HISS predicts that a film with its surfaces parallel to the (100) planes of Co2Ge (about 7 Å thick, with Pt for the outermost Co) has a calculated band gap of 0.00 eV.